Simulation summary

formula, case, method, remark, result
"amorphous multicomponent oxide with In, Ga and Zn cations in a mole ratio of 1:3:6", "O atom (bonded to 1 Ga and 3 Zn; 3.27 Å from the defect) at an O vacancy holding two H (charge +2; as one H on metal and a hydroxyl; the missing O was bonded to 4 Zn; nearest metals Zn at 1.8 Å, Zn at 2.1 Å, Zn at 2.7 Å, Zn at 2.9 Å and Ga at 3.5 Å)", r²SCAN, such values missed their lab check; a learned potential made the glass, electric quadrupole coupling constant C_Q of the O-17 nucleus 1.61 MHz; EFG asymmetry parameter η 0.40
amorphous In-Ga-Zn oxide (In:Ga:Zn = 3:1:1), "O atom (bonded to 3 In at 2.06 to 2.13 Å), defect-free, quenched sample 5", r2SCAN with semicore states, such values missed their lab check; a learned potential made the glass, electric quadrupole coupling constant C_Q of the O-17 nucleus 2.65 MHz
amorphous In-Ga-Zn oxide (In:Ga:Zn = 1:1:2), "O atom (bonded to 2 Ga and 2 Zn; to 2 Ga and 1 Zn without the defect; 3.34 Å from the defect) at an O vacancy (charge 0; the missing O was bonded to 1 Ga and 2 Zn; nearest metals Zn at 1.6 Å, Ga at 1.6 Å, Zn at 2.1 Å, Zn at 3.3 Å and Ga at 3.3 Å)", HSE06 on r2SCAN geometries, such values missed their lab check; a learned potential made the glass; includes a lasting rearrangement of the glass, electric quadrupole coupling constant C_Q of the O-17 nucleus 4.20 MHz
"amorphous multicomponent oxide with In, Ga and Zn cations in a mole ratio of 1:3:2", "O atom (bonded to 1 In, 1 Ga and 1 Zn; to 1 In, 2 Ga and 1 Zn without the defect; 3.93 Å from the defect) at interstitial H (charge +1; as a hydroxyl; nearest metals Ga at 2.4 Å, Zn at 2.6 Å, Ga at 2.7 Å, Ga at 2.9 Å and Zn at 3.0 Å)", LAK on r2SCAN geometries, such values missed their lab check; a learned potential made the glass, electric quadrupole coupling constant C_Q of the O-17 nucleus 2.69 MHz
"amorphous multicomponent oxide with In, Ga and Zn cations in a mole ratio of 3:2:1", "O atom (bonded to 2 In and 2 Ga at 1.90 to 2.27 Å), pristine structure from quench run 3", r2SCAN with semicore states, "such values missed their lab check; a learned potential made the glass; the sign means little, as η is near 1", electric quadrupole coupling constant C_Q of the O-17 nucleus 3.11 MHz
amorphous Ga-Zn mixed oxide with a molar Ga-to-Zn ratio of 2:1, "O atom (bonded to 2 Ga and 1 Zn at 1.80 to 1.93 Å), pristine structure from quench run 4", r2SCAN with semicore states, such values missed their lab check; a learned potential made the glass, electric quadrupole coupling constant C_Q of the O-17 nucleus 5.25 MHz
amorphous In-Ga-Zn oxide (In:Ga:Zn = 2:3:1), "O atom (bonded to 2 In and 1 Ga; 2.94 Å from the defect) at an O vacancy holding two H (charge 0; as two H on metals; the missing O was bonded to 2 In and 2 Ga; nearest metals Ga at 2.2 Å, In at 2.3 Å, In at 2.4 Å, Ga at 2.5 Å and In at 3.4 Å)", r²SCAN, such values missed their lab check; a learned potential made the glass, electric quadrupole coupling constant C_Q of the O-17 nucleus 5.55 MHz; EFG asymmetry parameter η 0.69
"amorphous multicomponent oxide with In, Ga and Zn cations in a mole ratio of 4:1:1", "O atom (neighbours In at 2.19 Å (which has 6 O), In at 2.21 Å (4 O), In at 2.23 Å (6 O), In at 2.23 Å (6 O); 2.85 Å from the defect) at interstitial H (charge -1; as H on metal; nearest metals In at 1.8 Å, In at 3.1 Å, In at 3.4 Å, In at 3.5 Å and In at 3.5 Å)", r²SCAN, such values missed their lab check; a learned potential made the glass; usually not the lowest form at this charge, electric quadrupole coupling constant C_Q of the O-17 nucleus 1.72 MHz; EFG asymmetry parameter η 0.48
amorphous Ga-Zn mixed oxide with a molar Ga-to-Zn ratio of 1:1, "O atom (bonded to 2 Ga and 1 Zn at 1.83 to 1.94 Å), pristine structure from quench run 8", LAK on r2SCAN geometries, such values missed their lab check; a learned potential made the glass, electric quadrupole coupling constant C_Q of the O-17 nucleus 4.94 MHz
amorphous In-Zn mixed oxide with a molar In-to-Zn ratio of 1:5, "O atom (bonded to 1 In and 3 Zn at 1.96 to 2.25 Å), pristine structure from quench run 3", LAK on r2SCAN geometries, such values missed their lab check; a learned potential made the glass, electric quadrupole coupling constant C_Q of the O-17 nucleus 2.10 MHz
amorphous form of InGaZnO4, "O atom (bonded to 2 In and 1 Ga; 3.06 Å from the defect) at an O vacancy with one H 3.5 Å away (charge -1; as H on metal; the missing O was bonded to 3 In and 1 Ga; the metals nearest to the vacant site are In at 1.6 Å, In at 1.8 Å, In at 2.2 Å, Zn at 3.5 Å and Ga at 3.6 Å)", r²SCAN, "such values missed their lab check; a learned potential made the glass; metals trap two of the electrons, and in HSE06 such forms are almost never as stable as charge +1", electric quadrupole coupling constant C_Q of the O-17 nucleus 4.49 MHz; EFG asymmetry parameter η 0.42
amorphous form of In2O3, "O atom (bonded to 3 In at 2.06 to 2.18 Å), pristine structure from quench run 5", LAK on r2SCAN geometries, such values missed their lab check; a learned potential made the glass, electric quadrupole coupling constant C_Q of the O-17 nucleus 3.66 MHz